[Meep, on r²SCAN with the gap of HSE06] Hf2Pt2InAs (I-42d): extinction ratio of the wire-grid polarizer at 365 nm = 48.6 dB, wire grid polariser transmission at 365 nm = 60 %
[DFT-r2SCAN] Y₅SiS₄(310) (I4/m, No. 87): work function φ = 2.6 eV